Calculated properties

DFT (r2SCAN) predicts that Cu₄PtO₅ in #10 has a mean force-constant self-term for Cu of 222 N/m, a mean force-constant self-term for Pt of 416 N/m and a mean force-constant self-term for O of 224 N/m.